Crystal  Space group  System  Functional  Result
Sn2PtSe6  P-31m  -  r²SCAN+rVV10  lattice parameter a 6.539 angstrom; cell length c 6.122 angstrom
LiSrP  P-6m2  La_Sr defect, 1 in 8  r²SCAN  lattice parameter a 4.274 angstrom; cell length c 4.238 angstrom; ⟨d⟩ from the doped site to its 12 NNs 3.227 angstrom; ΔV/V (per-atom volumes) -0.702 %